orthorhombic Ta2CoIr5 (Amm2, no. 38) / r²SCAN / E_form: -0.64 eV/atom
SrCaTi2Ge2O10 (P21) / r²SCAN / E_form: -2.86 eV/atom
hexagonal ZrFeSn (P-62m, no. 189) / r²SCAN / E_form: -0.26 eV/atom
SrLaBi (P4/nmm) / r2SCAN+rVV10 / E_form: -0.92 eV/atom
orthorhombic K2NaLiSe2 (Ibam, no. 72) / r2SCAN+rVV10 / E_form: -1.35 eV/atom
orthorhombic Y3PdZn (Fmmm, no. 69) / r²SCAN / E_form: -0.45 eV/atom
tetragonal Ni2RhSb (P4/mmm, no. 123) / r²SCAN / E_form: -0.17 eV/atom
Sr6PtAg2 (P21/c) / r²SCAN / E_form: -0.37 eV/atom
tetragonal In2TaCl6 (I4/mmm, no. 139) / r2SCAN+rVV10 / E_form: -1.35 eV/atom
In2USe3 (C2/m) / r2SCAN+rVV10 / E_form: -0.90 eV/atom
Ti6Fe7Al16 (Fm-3m) / r²SCAN / E_form: -0.33 eV/atom
Y5Mg4Ru4 (I4/m) / r²SCAN / E_form: -0.22 eV/atom
orthorhombic Eu3InO6 (Cmc2_1, no. 36) / r²SCAN / E_form: -2.77 eV/atom
monoclinic Y4Fe2InGe4 (C2/m, no. 12) / r²SCAN / E_form: -0.72 eV/atom
monoclinic NpH2F4 (P2/m, no. 10) / r2SCAN+rVV10 / E_form: -2.78 eV/atom
monoclinic Pd3Pt3Ag2 (C2/m, no. 12) / r²SCAN / E_form: -0.02 eV/atom